DFT (PBEsol) gives ordered Hf0.5Zr0.5O2 (I-4m2) (+0.75% biaxial strain in the (001) plane) a wavenumber of the lowest-lying optical phonon at the Brillouin zone centre (negative if imaginary) of 129.2 cm⁻¹, an average κL at 300 K of 15.63 W/mK, a lattice thermal conductivity κ⊥ (normal to c) at 300 K of 19.48 W/mK, a c-axis component of the lattice thermal conductivity tensor at 300 K of 7.946 W/mK and an orientation-averaged phonon thermal conductivity at 300 K for isotopically pure material of 15.76 W/mK. r2SCAN meta-GGA predicts that Ba3 La1 O9 Y3 (R3) has a wavenumber of the lowest-lying optical phonon at the Brillouin zone centre (negative if imaginary) of 73.06 cm⁻¹, a relative permittivity εr (electronic contribution, averaged over directions) of 3.912, a long-wavelength index of refraction (isotropic average) of 1.978 and a birefringence n∥ − n⊥ relative to the optic axis of 0.016. PET-MAD-S 1.6 (machine-learned potential) gives Ge1 Mo1 O8 Sc2 (I-4) a wavenumber of the lowest-lying optical phonon at the Brillouin zone centre (negative if imaginary) of 119.6 cm⁻¹. HSE06 hybrid DFT predicts that Cu3 Ni1 (Pm-3m) (on the lattice of NiPt3) (remark: doubtful) has a wavenumber of the lowest-lying optical phonon at the Brillouin zone centre (negative if imaginary) of 117.9 cm⁻¹.